Simulation summary

1. Sn₀.₀₉₃₇₅Si₀.₉₀₆₂₅/Ge₀.₃₇₅Si₀.₆₂₅ interface, strained to Si₀.₉₆₈₇₅Ge₀.₀₃₁₂₅ (001): HSE06 + spin-orbit coupling conduction band offset E_c(second layer) − E_c(first layer) 0.158 eV, valence band offset E_v(first layer) − E_v(second layer) 0.006 eV, calculated bandgap of the first layer 0.709 eV, calculated bandgap of the second layer 0.872 eV
2. ScSi on Si(110), with segregated In: r2SCAN interfacial energy γ 1.06 J m-2
3. cubic CoSi₂(110)/rhombohedral LaAlO₃(112̄0) interface: r²SCAN+rVV10 with HSE06 band edges (remark: this method failed a lab check: a barrier's change between two metals on one substrate) E_c − E_F at the interface 1.19 eV, E_F − E_v at the interface 4.05 eV
4. amorphous HfO₂ covered by crystalline Ru₃Ti, with 7 interfacial O atoms per nm²: r2SCAN (remark: a learned potential made the glass; this method failed its lab check) WF_eff 4.790 eV
5. CuPd(110) on Ca-ended CaSnO3(010) (orthorhombic perovskite structure): r²SCAN+rVV10 with HSE06 band edges E_c − E_F at the interface 1.10 eV
6. AlN(0001) with a TaCo₂Ga overlayer: r²SCAN with HSE06 band edges (remark: this method failed its lab check) E_c − E_F at the interface 2.40 eV, E_F − E_v at the interface 3.21 eV
7. Pm-3m VTc(110) on Fd-3m ZnGa2O4(110): r²SCAN+rVV10 (remark: this method failed a lab check: work of separation) work of separation 2.59 J m-2
8. β-MoTe₂(001)/hexagonal Sc₅Si₃(101̄1) stack: r²SCAN+rVV10 work of separation 1.38 J m-2, minimum distance across the interface d_min 2.63 Å, CPD 1.37 eV
9. tetragonal Pt₂Si(112)/cubic CdTe(110) interface: r²SCAN+rVV10 with HSE06 band edges (remark: this method failed a lab check: a barrier's change between two metals on one substrate) E_c − E_F at the interface 0.28 eV, E_F − E_v at the interface 1.02 eV
10. GaAs₀.₁₂₅P₀.₆₂₅Sb₀.₂₅/Ga₀.₇₅Al₀.₂₅As interface, strained to GaAs (110): HSE06 + spin-orbit coupling conduction band offset E_c(second layer) − E_c(first layer) -0.157 eV, valence band offset E_v(first layer) − E_v(second layer) 0.233 eV, calculated bandgap of the first layer 1.548 eV, calculated bandgap of the second layer 1.624 eV
11. In₂AsP(001) with an Er overlayer: r2SCAN interfacial energy γ -2.70 J m-2
12. 4H-SiC(0001) with a Rh overlayer: r²SCAN with HSE06 band edges (remark: this method failed its lab check) E_c − E_F at the interface 1.89 eV, E_F − E_v at the interface 1.25 eV
13. CdZnTe₂(001) with a Nb₄N₅ overlayer: r²SCAN with HSE06 band edges (remark: this method failed its lab check) E_c − E_F at the interface 0.76 eV, E_F − E_v at the interface 0.72 eV
14. Ca(111) deposited on Ta-ended Ta₂N(101̄1) (ε-Fe2N type): r²SCAN+rVV10 work of separation 2.51 J m-2, work of adhesion (limited to the metal's work of cohesion) 1.12 J m-2, wetting angle 0 deg, separation between the metal and substrate slabs 1.88 Å
15. Al in place of Si at the interface of MoSi2(110) on Si(001), 1.12×10¹⁴ per cm²: r2SCAN (remark: an idealized interface; this method failed its lab check) electron barrier height 0.58 eV, Schottky barrier height for holes 0.20 eV
16. P63/mmc WS2(0001) on I41/amd Mg2NF(101): r²SCAN+rVV10 work of separation 0.39 J m-2, minimum distance across the interface d_min 2.89 Å, interface dipole 0.54 eV
17. mullite-type Bi₂Al₄O₉(001)/orthorhombic Sr₂Si(001) stack: r²SCAN+rVV10 work of separation 0.97 J m-2, minimum distance across the interface d_min 2.36 Å, interface dipole 0.22 eV
18. cubic AlAs(111)A covered by cubic AlP(111)B, coincidence cell 3: HSE06 (remark: not checked against measurements) valence band offset E_v(film) − E_v(substrate) -0.68 eV, conduction band offset E_c(film) − E_c(substrate) -0.40 eV
19. Al₀.₈₇₅Ga₀.₁₂₅As₀.₂₅Sb₀.₇₅/GaSb interface, strained to GaSb (001): HSE06 + spin-orbit coupling conduction band offset E_c(second layer) − E_c(first layer) -0.288 eV, valence band offset E_v(first layer) − E_v(second layer) -0.483 eV, calculated bandgap of the first layer 1.361 eV, calculated bandgap of the second layer 0.589 eV
20. cubic PbSe(100)/orthorhombic ScAlN₂(010) [wurtzite (10-10)] stack: r²SCAN+rVV10 work of separation 1.24 J m-2, minimum distance across the interface d_min 2.37 Å, interface dipole 1.34 eV
21. Zn₀.₄₃₇₅Cd₀.₃₇₅Mg₀.₁₈₇₅S₀.₁₈₇₅Te₀.₈₁₂₅/Hg₀.₃₇₅Cd₀.₆₂₅S₀.₆₈₇₅Te₀.₃₁₂₅ interface, strained to ZnTe (001): HSE06 + spin-orbit coupling conduction band offset E_c(second layer) − E_c(first layer) -1.173 eV, valence band offset E_v(first layer) − E_v(second layer) 0.182 eV, calculated bandgap of the first layer 1.734 eV, calculated bandgap of the second layer 0.743 eV
22. monoclinic Cu₆Sn₅(001)/cubic CdTe(110) interface: r²SCAN+rVV10 with HSE06 band edges (remark: this method failed a lab check: a barrier's change between two metals on one substrate) E_c − E_F at the interface 0.41 eV, E_F − E_v at the interface 0.88 eV
23. Fm-3m ThSe(100) on I4/mmm Ba2SnO4(001): r²SCAN+rVV10 (remark: this method failed a lab check: work of separation) work of separation 1.32 J m-2
24. c-BN(110) with an ErS overlayer: r²SCAN with HSE06 band edges (remark: this method failed its lab check; 4f levels left out) E_c − E_F at the interface 2.14 eV, E_F − E_v at the interface 3.64 eV